DFT results

bare Ru(0001) slab, surface Ru atom (bonded to 9 Ru, and to O of the adsorbate; 0.1 Å above the adsorbate-free surface's top heavy atom) beside intact adsorbed acetic acid, adsorbed at an areal density of 0.99/nm² by RPBE ΔSCF on r2SCAN+rVV10 geometries -> Ru 3d5/2 core-level binding energy relative to E$_F$ (calibrated against one experimental peak) 279.86 eV, Ru 3d5/2 binding energy shift relative to the substrate peak -0.13 eV